DFT results

Calculations on RbGdS₂ (R3̄m, rhombohedral) with PBE yield a formation energy of -1.87 eV per atom.